Computed values

Task: estimate the ωB97M-V//ωB97X-D3(BJ) result for gaseous GeMe3(NCO) (name: (isocyanato)trimethylgermane) (remark: not checked against measurements).
Answer: vertical IE 10.04 eV and adiabatic IE 9.49 eV

Q: What does r2SCAN give for an In atom (with a share of the trapped electrons; neighbours O at 2.21, 2.25, 2.26 and 2.28 Å; nearest metal In at 2.83 Å; 1.59 Å from the defect) at an O vacancy holding one H (charge -1; as H on metal; the missing O was bonded to 3 In and 1 Ga; nearest metals In at 1.6 Å, In at 1.8 Å, In at 2.2 Å, Zn at 3.5 Å and Ga at 3.6 Å) in amorphous InGaZnO₄ (remark: not checked against measurements; a learned potential made the glass; metals trap two of the electrons, and in HSE06 such forms are almost never as stable as charge +1; without the cell's charged background, about 0.2 eV higher per unit of positive charge; with the core hole its sign may differ)?
A: The In 1s XPS binding energy shift (initial-state approximation) referenced to the mean of all In sites in the defect-free film is 0.49 eV and the initial-state contribution to the In 1s binding energy shift, referenced to the same atom with no defect present is 0.52 eV.